DFT results

Q: What does r2SCAN+rVV10 give for Ba<sub>5</sub>CaC<sub>12</sub>O<sub>12</sub>N<sub>12</sub> [R-3]?
A: The pressure dependence of the mean index of refraction d⟨n⟩/dP is 12.36 10⁻³ per GPa, the max. stress optical coefficient (SOC) is 24 per TPa, the largest longitudinal-mode acousto-optic figure of merit is 8.47 10⁻¹⁵ s³/kg and the max. Brillouin FOM (n⁷p²/ρv) is 290.5 10⁻⁹ m² s/kg.

Q: What does r2SCAN give for ScTiN<sub>2</sub> [I4<sub>1</sub>/amd]?
A: The minimum plasma frequency over polarization directions is 4.56 eV, the total solar absorptance of a smooth, flat surface is 44 %, the visible light transmittance of a film 200 nm thick is 3 % and the principal plasma energy ratio ħω_p,mid/ħω_p,max is 1.

Q: What does r2SCAN give for YZrCu4Si4 [P4/mmm]?
A: The mean atomic volume is 15 A^3/atom.

Task: estimate the r2SCAN result for thortveitite-type magnesium diarsenate [C2/m].
Answer: calculated E<sub>g</sub> 4.3 eV

Q: What does r2SCAN+rVV10 give for Cs<sub>3</sub>RbKI<sub>5</sub> [R3m]?
A: The calculated E<sub>g</sub> (direct) is 4.52 eV.

Task: estimate the r2SCAN+rVV10 result for MgRhSeCl<sub>3</sub> [P2<sub>1</sub>/m].
Answer: calculated E<sub>g</sub> 1.4 eV

Q: What does r2SCAN+rVV10 give for MgGa<sub>2</sub>ZrN<sub>4</sub> [R3m]?
A: The mean atomic volume is 12 A^3/atom.

Q: What does r2SCAN give for Mg<sub>6</sub>HfO<sub>8</sub> [Fm-3m]?
A: The heat of formation is -3.0 eV per atom.

Q: What does r2SCAN+rVV10 give for NaAu(SH)<sub>2</sub> [P-1]?
A: The heat of formation is -0.4 eV per atom.

Task: estimate the r2SCAN result for PdCu<sub>2</sub>Zn [P4/mmm].
Answer: volumetric mass density 9.72 g/cc, decomposition energy (negative if stable) 24 meV/atom, E<sub>coh</sub> per atom 3.61 eV per atom and electronic DOS g(E<sub>F</sub>) 0.20 per eV per atom

Task: estimate the r2SCAN result for NaZnVO4 [I-4].
Answer: static ε<sub>r</sub> 6

Q: What does r2SCAN+rVV10 give for BaBi<sub>3</sub> [Pm-3m]?
A: The volumetric mass density is 9.52 g/cc, the E<sub>coh</sub> per atom is 3.03 eV per atom and the electronic DOS g(E<sub>F</sub>) is 0.512 per eV per atom.

Task: estimate the a calculation of effective masses (r2SCAN on HSE06's structure, without spin-orbit coupling) result for ThAgAsO [P4/nmm].
Answer: average hole effective mass 0.23 m0, electron DOS mass 0.29 m0, smallest principal value of the conduction-band effective mass tensor 0.16 m0, m*<sub>e</sub> along the heaviest axis 1.10 m0, vertical energy gap from the conduction band edge to the next band up 0.81 eV and hole DOS mass 0.50 m0

Task: estimate the AMSET (r2SCAN's bands fitted to HSE06's, with spin-orbit coupling) result for SrHgO<sub>2</sub> [R-3m] (temperature: 300, bands: hse06, carriers: holes, doping: 19).
Answer: thermoelectric power from AMSET for 10¹⁹ holes/cm³ at 300 K 336 uV/K, (S²σ)_max for hole doping (AMSET, T = 300 K) 6.0 μW/(cm K²) and maximum p-type thermoelectric figure of merit at 300 K (assumed κ<sub>L</sub>) 0.15

Q: What does phonons alone in r2SCAN, at 300 K give for SrRhGeH [P4/nmm]?
A: The mean free path of conduction electrons at 300 K with the r2SCAN meta-GGA is 12.6 nm.

Q: What does r2SCAN give for La<sub>2</sub>Rh<sub>5</sub>B<sub>4</sub> [Fmmm]?
A: The volumetric mass density is 8.85 g/cc, the decomposition energy (negative if stable) is -18 meV/atom, the E<sub>coh</sub> per atom is 6.20 eV per atom and the electronic DOS g(E<sub>F</sub>) is 0.34 per eV per atom.